First-principles data

Ga3AlAs4 (I-42m), +1.5% biaxial strain in the (100) plane by GGA-PBEsol -> strain energy 3.393 meV/atom, mean in-plane normal stress in the tension-positive convention 1.584 GPa
SrCaSi (Pnma), (001)-plane biaxial strain: +1% by PET-MAD-S 1.6 (machine-learned potential) -> strain energy 1.298 meV/atom, mean in-plane normal stress in the tension-positive convention 0.678 GPa
Mg14AlSb (P-6m2), (10-10)-plane biaxial strain: -1.2% by SevenNet-l3i5 (machine-learned potential) -> strain energy 0.836 meV/atom, mean in-plane normal stress in the tension-positive convention -0.499 GPa
Tl2CO3 (thallium carbonate) (C2/m), (010)-plane biaxial strain: +3% by GGA-PBEsol -> strain energy 3.170 meV/atom, mean in-plane normal stress in the tension-positive convention 1.161 GPa